Within DFT-r2SCAN, ordered Zn0.2Cd0.8S0.8Te0.2 (I-4) is found to have a m_h* (harmonic average over directions) of 0.350 m_e.
Within r2SCAN+rVV10, ZrTiSnS6 (P3m1) is found to have a m_h* (harmonic average over directions) of 0.909 m_e.
Within mBEEF, SrCa2Sb2 (P-3m1) is found to have a m_h* (harmonic average over directions) of 0.537 m_e.
Within DFT-r2SCAN, LiThNS (R-3m) is found to have a m_h* (harmonic average over directions) of 1.017 m_e.
Cu2C4N2H4IBr (P1) was studied in r2SCAN+D3(BJ) (remark: doubtful), where its m_h* (harmonic average over directions) equals 1.218 m_e.
Within DFT-r2SCAN, Cd2MnS3 (P63mc) (remark: not the ground state) is found to have a m_h* (harmonic average over directions) of 0.596 m_e and a highest spin moment of any atom of 4.435 μB.
Rb2CuBi (Cmcm) was studied in DFT-PBEsol (remark: doubtful), where its m_h* (harmonic average over directions) equals 1.584 m_e.
Ca3SSe2 (P-3m1) was studied in DFT-r2SCAN, where its m_h* (harmonic average over directions) equals 0.481 m_e.
RbSnP (R3m) was studied in DFT-r2SCAN, where its m_h* (harmonic average over directions) equals 0.368 m_e.
ZnSc2GeN4 (Pm) was studied in optB86b-vdW (remark: doubtful), where its m_h* (harmonic average over directions) equals 2.383 m_e.
Na2ZnSnCl6 (R3) was studied in DFT-PBEsol, where its m_h* (harmonic average over directions) equals 1.261 m_e, its G_H equals 9.23 GPa, its isotropic Young's modulus in the Voigt–Reuss–Hill (VRH) scheme equals 25.17 GPa, its single-crystal elastic constant C11 equals 45.07 GPa and its single-crystal elastic constant C12 equals 24.73 GPa.
Within DFT-PBEsol, YInO2S (P4mm) (remark: doubtful) is found to have a m_h* (harmonic average over directions) of 0.667 m_e.
Rb4Na2AsP (P-6m2) was studied in DFT-PBEsol (remark: doubtful: the gap is so narrow that the bands may be inverted), where its m_h* (harmonic average over directions) equals 0.850 m_e.
SrMgO2 (P4/nmm) was studied in r2SCAN-L (remark: doubtful), where its m_h* (harmonic average over directions) equals 1.511 m_e.
Within MS-B86bl, ordered Sr0.5Ca0.5GeTe0.5S1.5 (Pm) (remark: doubtful) is found to have a m_h* (harmonic average over directions) of 1.525 m_e.
KNa2TlBr3Cl (Pm) was studied in DFT-PBEsol (remark: doubtful), where its m_h* (harmonic average over directions) equals 1.600 m_e.
Within rVV10, Ge2As2S5 (P-3m1) is found to have a m_h* (harmonic average over directions) of 0.289 m_e.
Within r2SCAN+rVV10, KNa2Cu3P2 (R-3m) is found to have a m_h* (harmonic average over directions) of 0.293 m_e.
Within DFT-PBEsol, Rb2SnF2Cl4 (C2/m) (remark: doubtful) is found to have a m_h* (harmonic average over directions) of 1.558 m_e.
Within DFT-PBEsol, CdZn5S3Se3 (P3m1) is found to have a m_h* (harmonic average over directions) of 0.315 m_e, a G_H of 27.83 GPa, an isotropic Young's modulus in the Voigt–Reuss–Hill (VRH) scheme of 73.47 GPa, a single-crystal elastic constant C11 of 111.0 GPa and a single-crystal elastic constant C12 of 48.04 GPa.
Cd6SeTe5 (P-4m2) was studied in WC, where its m_h* (harmonic average over directions) equals 0.145 m_e.
Within AM05, RbBeSb (P-6m2) is found to have a m_h* (harmonic average over directions) of 0.304 m_e, a G_H of 22.26 GPa, an isotropic Young's modulus in the Voigt–Reuss–Hill (VRH) scheme of 53.74 GPa, a single-crystal elastic constant C11 of 88.62 GPa and a single-crystal elastic constant C12 of 22.75 GPa.
BaCu2SiTe3Se (Cm) was studied in rev-vdW-DF2, where its m_h* (harmonic average over directions) equals 0.476 m_e.
ordered In0.6Al0.4P0.2As0.8 (R3m) was studied in DFT-r2SCAN, where its m_h* (harmonic average over directions) equals 0.169 m_e.
Within DFT-HSE06, ZnCdSi2P3As (P1) is found to have a m_h* (harmonic average over directions) of 0.296 m_e, a G_H of 47.42 GPa, an isotropic Young's modulus in the Voigt–Reuss–Hill (VRH) scheme of 119.5 GPa, a highest phonon frequency at q = 0 for the cell used in the calculation of 491.8 cm-1, a ΔH_mix relative to Zn2Si2P3As (C2) and Cd2Si2P3As (C2) of 10.85 meV per atom and a Poisson's ratio from the Hill-averaged bulk and shear moduli of 0.260.
HfAuGa (F-43m) was studied in MS2, where its m_h* (harmonic average over directions) equals 0.725 m_e.
ordered Ba0.75Ca0.25Te (Cmmm) was studied in DFT-r2SCAN, where its m_h* (harmonic average over directions) equals 0.405 m_e.
BeAl2SiAs4 (I-42m) was studied in DFT-PBEsol, where its m_h* (harmonic average over directions) equals 0.235 m_e, its G_H equals 46.65 GPa, its isotropic Young's modulus in the Voigt–Reuss–Hill (VRH) scheme equals 116.2 GPa, its single-crystal elastic constant C11 equals 117.4 GPa and its single-crystal elastic constant C12 equals 53.34 GPa.
LuSeCl (F-43m) was studied in rSCAN, where its m_h* (harmonic average over directions) equals 0.621 m_e.
Within mBEEF, HgCd4Se2Te3 (R3m) is found to have a m_h* (harmonic average over directions) of 0.136 m_e.
Within DFT-PBEsol, Pb4Cd2S3Se3 (C2/m) is found to have a m_h* (harmonic average over directions) of 0.202 m_e.
Cs2K2ZnAs2 (R-3m) was studied in SOGGA, where its m_h* (harmonic average over directions) equals 1.533 m_e, its G_H equals 7.45 GPa, its isotropic Young's modulus in the Voigt–Reuss–Hill (VRH) scheme equals 18.99 GPa, its single-crystal elastic constant C11 equals 25.25 GPa and its single-crystal elastic constant C12 equals 10.14 GPa.